According to rVV10, lead substituting for aluminum (Pb_Al) (next to 1 In and 3 Se) in trigonal AlGa2InSe4 (space group P3m1, #156) (1/6 substitution) (remark: doubtful) has a net spin moment of the cell of 0.213 μB and a largest spin moment on one atom of 0.024 μB.
At the DFT (r2SCAN) level, Hf5Mn4Fe (space group P4/mmm) shows a formation energy of -0.04 eV/atom.
At the mTASK level, the (001) surface plane of monoclinic Si10Ta2W3 (space group C2/m, #12) (10.2 Å thick film) shows a density of states within about 0.2 eV of the Fermi level of 0.292 states/eV per atom.
According to r2SCAN+SOC, platinum substituting for gold (Pt_Au) in A15 AuTa3 (1/8 substitution) (remark: doubtful: it includes the strain energy of another functional's geometry) has a substitution energy of -1.50 eV.
According to rVV10, a 2D form of rhombohedral PSi (space group R3m, #160) (number of layers: 1) has an ionization potential of 6.09 eV.
According to WC, the (11-20) surface plane of trigonal BaBr6Ca2 (space group P-31m, #162) (7.4 Å thick film) has an ionization potential of 6.77 eV.
At the HSE12 level, trigonal Br2Co (space group P-3m1, #164) shows a largest spin moment on one atom of 2.687 μB. Experiment gives it an ordered moment of 2.8 μB (hexagonal, for Co, neutron diffraction).
According to PET-MAD-S 1.6 (machine-learned potential), tetragonal Ag2Pd5Zr (space group I4/mmm, #139) has a lowest optical phonon at the zone centre (negative if imaginary) of 94.36 cm⁻¹.